First-principles data

Cl in place of one Ni atom 4.0 Å below the Ni/Si-terminated NiSi(111) surface, axes b < a < c, Cl relaxes off the site by r2SCAN+rVV10 on rescaled rev-vdW-DF2 geometries (remark: the same calculation in rev-vdW-DF2 missed its lab check on pure metals; metastable, as a structure with a displaced host atom lies over 1 eV lower) => energy to replace nickel with chlorine, using ferromagnetic solid nickel and gas-phase HCl minus ½ H2 as reservoirs 5.28 eV
In-doped Al(111) (one substitutional dopant, site 4.7 Å below the surface) by RPBE on rescaled rev-vdW-DF2 geometries (remark: the same calculation in rev-vdW-DF2 missed its lab check on pure metals) => E_subst for In replacing Al, with μ(In) = E(InH3, gas) − (3/2)E(H2, gas) and μ(Al) = E(solid Al) per atom -0.92 eV